DFT results

HSE06 on r2SCAN geometries predicts that a Ga atom (bonded to 4 O; 3.51 Å from the defect) at an O vacancy with one H 3.7 Å away (charge -1; as H on metal; the missing O was bonded to 1 In and 2 Ga; the metals nearest to the vacant site are In at 1.5 Å, In at 2.0 Å, In at 2.4 Å, In at 3.3 Å and Ga at 3.3 Å) in amorphous oxide of In and Ga in the atomic ratio 1:1 (remark: such values missed their lab check; a learned potential made the glass; it may ionize in a larger cell; metals trap two of the electrons, and in HSE06 such forms are almost never as stable as charge +1) has a ⁷¹Ga quadrupolar coupling constant C_Q of 16.5 MHz.

HSE06 on r2SCAN geometries gives a Ga atom (bonded to 4 O; 3.25 Å from the defect) at an O vacancy (charge +2; the missing O was bonded to 1 In and 3 Zn; nearest metals Zn at 1.9 Å, Zn at 2.4 Å, Zn at 2.4 Å, In at 2.6 Å and Zn at 3.1 Å) in amorphous In-Ga-Zn oxide (In:Ga:Zn = 2:1:2) (remark: such values missed their lab check; a learned potential made the glass) a ⁷¹Ga quadrupolar coupling constant C_Q of 12.6 MHz.

HSE06 on r2SCAN geometries gives a Ga atom (bonded to 4 O; 3.28 Å from the defect) at an O vacancy (charge 0; the missing O was bonded to 3 Ga; nearest metals Ga at 1.6 Å, Ga at 1.7 Å, Ga at 2.3 Å, Ga at 3.2 Å and Ga at 3.3 Å) in amorphous oxide of Ga and Zn in the atomic ratio 5:1 (remark: such values missed their lab check; a learned potential made the glass; includes a lasting rearrangement of the glass) a ⁷¹Ga quadrupolar coupling constant C_Q of -20.9 MHz.

HSE06 on r2SCAN geometries gives a Ga atom (bonded to 5 O; 3.25 Å from the defect) at an O vacancy holding two H (charge 0; as two H on metals; the missing O was bonded to 3 Ga; nearest metals Ga at 1.9 Å, Ga at 2.3 Å, Ga at 2.7 Å, Ga at 3.0 Å and Ga at 3.3 Å) in amorphous oxide of In and Ga in the atomic ratio 1:2 (remark: such values missed their lab check; a learned potential made the glass; includes a lasting rearrangement of the glass) a ⁷¹Ga quadrupolar coupling constant C_Q of 11.7 MHz.

r2SCAN meta-GGA gives a Ga atom (bonded to 4 O; 3.36 Å from the defect) at an O vacancy with one H 4.4 Å away (charge +1; as H on metal; the missing O was bonded to 1 In and 2 Ga; the metals nearest to the vacant site are Ga at 2.1 Å, Ga at 2.5 Å, In at 2.7 Å, In at 3.1 Å and Ga at 3.2 Å) in amorphous In-Ga oxide (In:Ga = 2:1) (remark: such values missed their lab check; a learned potential made the glass; the sign means little, as η is near 1) a ⁷¹Ga quadrupolar coupling constant C_Q of 17.2 MHz and an asymmetry parameter of the nuclear quadrupole interaction of 0.95.

LAK on r2SCAN geometries gives a Ga atom (bonded to 4 O; 3.33 Å from the defect) at interstitial H (charge +1; as a hydroxyl; nearest metals Ga at 2.3 Å, Ga at 2.4 Å, Ga at 2.6 Å, Ga at 3.3 Å and Ga at 3.3 Å) in amorphous oxide of Ga and Zn in the atomic ratio 2:1 (remark: such values missed their lab check; a learned potential made the glass) a ⁷¹Ga quadrupolar coupling constant C_Q of -6.4 MHz.

r2SCAN meta-GGA predicts that a Ga atom (bonded to 5 O; to 4 O without the defect; 2.54 Å from the defect) (the lower in coupling of 2 such) at interstitial H (charge -1; as a hydroxyl; nearest metals Ga at 2.4 Å, Zn at 2.4 Å, Ga at 2.5 Å, Ga at 2.5 Å and In at 2.8 Å) in amorphous In-Ga-Zn oxide (In:Ga:Zn = 1:4:1) (remark: such values missed their lab check; a learned potential made the glass; metals trap two of the electrons, and in HSE06 such forms are almost never as stable as charge +1) has a ⁷¹Ga quadrupolar coupling constant C_Q of -14.8 MHz and an asymmetry parameter of the nuclear quadrupole interaction of 0.72.

HSE06 on r2SCAN geometries gives a Ga atom (bonded to 4 O; 3.80 Å from the defect) at interstitial H (charge -1; as H on metal; nearest metals Ga at 1.7 Å, In at 2.1 Å, Zn at 3.5 Å, Ga at 3.6 Å and Ga at 3.8 Å) in amorphous In-Ga-Zn oxide (In:Ga:Zn = 1:2:1) (remark: such values missed their lab check; a learned potential made the glass; usually not the lowest form at this charge; includes a lasting rearrangement of the glass) a ⁷¹Ga quadrupolar coupling constant C_Q of -17.2 MHz.

HSE06 on r2SCAN geometries gives a Ga atom (bonded to 4 O; 3.27 Å from the defect) at an O vacancy holding two H (charge +2; as one H on metal and a hydroxyl; the missing O was bonded to 2 In and 2 Zn; nearest metals Zn at 1.9 Å, In at 2.2 Å, In at 2.5 Å, Zn at 2.6 Å and Ga at 3.3 Å) in amorphous indium gallium zinc oxide with an atomic ratio of In:Ga:Zn = 1:1:2 (remark: such values missed their lab check; a learned potential made the glass) a ⁷¹Ga quadrupolar coupling constant C_Q of 15.2 MHz.

LAK on r2SCAN geometries predicts that a Ga atom (bonded to 4 O and 1 H; to 4 O without the defect; 1.75 Å from the defect) at an O vacancy holding one H (charge +1; as H on metal; the missing O was bonded to 2 Ga and 1 Zn; nearest metals Ga at 1.7 Å, Zn at 2.2 Å, Ga at 2.2 Å, Zn at 2.8 Å and Ga at 3.2 Å) in amorphous In-Ga-Zn oxide (In:Ga:Zn = 2:3:1) (remark: such values missed their lab check; a learned potential made the glass; includes a lasting rearrangement of the glass) has a ⁷¹Ga quadrupolar coupling constant C_Q of -18.1 MHz.

r2SCAN meta-GGA gives a Ga atom (neighbours O at 1.89, 1.94, 1.97 and 2.04 Å; H at 1.58 Å; nearest metal Ga at 2.96 Å; 1.58 Å from the defect) at interstitial H (charge -1; as H on metal; nearest metals Ga at 1.6 Å, Ga at 1.9 Å, Ga at 2.6 Å, Ga at 2.9 Å and Ga at 3.0 Å) in amorphous oxide of In and Ga in the atomic ratio 1:5 (remark: such values missed their lab check; a learned potential made the glass; usually not the lowest form at this charge) a ⁷¹Ga quadrupolar coupling constant C_Q of -22.2 MHz and an asymmetry parameter of the nuclear quadrupole interaction of 0.72.

r2SCAN meta-GGA predicts that a Ga atom (bonded to 5 O and 1 H; to 4 O without the defect; 1.80 Å from the defect) at interstitial H (charge -1; as H on metal; nearest metals Ga at 1.7 Å, Ga at 1.8 Å, Ga at 2.6 Å, Ga at 2.9 Å and Ga at 3.2 Å) in amorphous Ga2O3 (remark: such values missed their lab check; a learned potential made the glass; usually not the lowest form at this charge) has a ⁷¹Ga quadrupolar coupling constant C_Q of -11.3 MHz and an asymmetry parameter of the nuclear quadrupole interaction of 0.82.

HSE06 on r2SCAN geometries gives a Ga atom (bonded to 4 O; 3.32 Å from the defect) at an O vacancy (charge +2; the missing O was bonded to 2 Ga and 1 Zn; nearest metals Zn at 1.6 Å, Ga at 2.2 Å, Ga at 2.6 Å, Zn at 3.2 Å and Ga at 3.3 Å) in amorphous oxide of Ga and Zn in the atomic ratio 1:1 (remark: such values missed their lab check; a learned potential made the glass; includes a lasting rearrangement of the glass) a ⁷¹Ga quadrupolar coupling constant C_Q of -15.6 MHz.

LAK on r2SCAN geometries predicts that a Ga atom (neighbours O at 1.84, 1.87, 1.91, 2.01 and 2.10 Å; nearest metal In at 3.04 Å; 2.38 Å from the defect) at an O vacancy (charge +2; the missing O was bonded to 3 In and 1 Ga; nearest metals In at 2.1 Å, Ga at 2.4 Å, In at 2.5 Å, In at 2.7 Å and Ga at 3.3 Å) in amorphous oxide of In and Ga in the atomic ratio 3:1 (remark: such values missed their lab check; a learned potential made the glass) has a ⁷¹Ga quadrupolar coupling constant C_Q of -18.4 MHz and an asymmetry parameter of the nuclear quadrupole interaction of 0.56.

r2SCAN meta-GGA predicts that a Ga atom (bonded to 4 O at 1.81 to 1.88 Å) (the higher in coupling of 2 such) in amorphous oxide of Ga and Zn in the atomic ratio 1:2 (defect-free, quenched sample 6) (remark: such values missed their lab check; a learned potential made the glass) has a ⁷¹Ga quadrupolar coupling constant C_Q of 15.0 MHz and an asymmetry parameter of the nuclear quadrupole interaction of 0.88.

r2SCAN meta-GGA predicts that a Ga atom (bonded to 5 O; 2.75 Å from the defect) at an O vacancy holding two H (charge +2; as one H on metal and a hydroxyl; the missing O was bonded to 4 Zn; nearest metals Zn at 1.9 Å, Zn at 2.0 Å, Zn at 2.4 Å, Zn at 2.7 Å and Zn at 3.5 Å) in amorphous oxide of Ga and Zn in the atomic ratio 1:5 (remark: such values missed their lab check; a learned potential made the glass) has a ⁷¹Ga quadrupolar coupling constant C_Q of 14.8 MHz and an asymmetry parameter of the nuclear quadrupole interaction of 0.88.

LAK on r2SCAN geometries predicts that a Ga atom (bonded to 4 O; 2.90 Å from the defect) at an O vacancy with one H 2.7 Å away (charge -1; as H on metal; the missing O was bonded to 1 In and 2 Zn; the metals nearest to the vacant site are Zn at 1.2 Å, Zn at 1.8 Å, In at 2.3 Å, Ga at 2.9 Å and Ga at 2.9 Å) in amorphous InGaZnO4 (remark: such values missed their lab check; a learned potential made the glass; metals trap two of the electrons, and in HSE06 such forms are almost never as stable as charge +1) has a ⁷¹Ga quadrupolar coupling constant C_Q of 13.8 MHz.

r2SCAN meta-GGA predicts that a Ga atom (bonded to 4 O at 1.84 to 1.91 Å) in amorphous indium gallium zinc oxide with an atomic ratio of In:Ga:Zn = 3:2:1 (defect-free, quenched sample 6) (remark: such values missed their lab check; a learned potential made the glass) has a ⁷¹Ga quadrupolar coupling constant C_Q of 18.9 MHz and an asymmetry parameter of the nuclear quadrupole interaction of 0.84.

HSE06 on r2SCAN geometries gives a Ga atom (bonded to 5 O; to 4 O without the defect; 3.35 Å from the defect) at an O vacancy holding two H (charge 0; as two H on metals; the missing O was bonded to 1 Ga and 3 Zn; nearest metals Zn at 1.7 Å, Zn at 2.0 Å, Ga at 2.3 Å, Zn at 2.9 Å and Ga at 3.2 Å) in amorphous indium gallium zinc oxide with an atomic ratio of In:Ga:Zn = 1:3:2 (remark: such values missed their lab check; a learned potential made the glass) a ⁷¹Ga quadrupolar coupling constant C_Q of 21.9 MHz.

HSE06 on r2SCAN geometries gives a Ga atom (bonded to 4 O and 1 H; to 4 O without the defect; 1.92 Å from the defect) at interstitial H (charge -1; as H on metal; nearest metals Zn at 1.7 Å, Ga at 1.9 Å, Zn at 2.1 Å, Ga at 2.4 Å and Zn at 2.9 Å) in amorphous indium gallium zinc oxide with an atomic ratio of In:Ga:Zn = 1:3:6 (remark: such values missed their lab check; a learned potential made the glass; usually not the lowest form at this charge) a ⁷¹Ga quadrupolar coupling constant C_Q of -15.2 MHz.